Calculated properties

| formula | space group | theory | E_form [eV atom⁻¹] |
|---|---|---|---|
| AlCuLaSi₂ | I4̄m2 | MACE-MPA-0 (machine-learned potential) | -0.51 |
| AlGaTlP₃ | P3m1 | r2SCAN meta-GGA | -0.32 |
| Zn₄CdSSe₄ | I4̄m2 | HSE06 hybrid DFT | -0.86 |
| Zn₂MgAs₂ | P3̄m1 | PET-OMat-S (machine-learned potential) | -0.31 |
| HfLi₂Br₆ | P3̄1m | DFT-LDA | -1.93 |
| Mn₂YbSb₂ | P3̄m1 | MACE-MPA-0 (machine-learned potential) | -0.22 |
| Al₂Ga₂PAs₃ | Fmm2 | DFT (PBEsol) | -0.40 |
| HfNbCN | R3m | GAM | -0.48 |